First-principles data

| crystal | case | functional | remark | result |
|---|---|---|---|---|
| Si(100)-2×1 saturated with one NH2 and one H per dimer (NH2 groups aligned on one side of the row) | band of the Si-H stretch of SiH bonded to three Si (one mode per cell) at the reacting site before the step N-H* + SiMe3(NMe2) → N-SiMe3* + HNMe2, 1.2 nm² supercell | GGA-PBEsol | - | harmonic wavenumber 2062 cm-1 |
| (101) surface of α-cristobalite SiO2 with 4.9 Q³ silanols/nm² | band of the bend of OH bonded to Si (mixed with the motion of the slab's own bonds; Si-O stretch of OH bonded to Si; 4 modes per cell) at the reacting site before the step O-H* + HfCp(NMe2)3 → O-Hf(C5H5)(NMe2)2* + HNMe2, 1.6 nm² supercell | GGA-PBEsol | such values missed their lab check in r2SCAN+rVV10 | harmonic wavenumber (intensity-weighted mean) 977 cm-1 |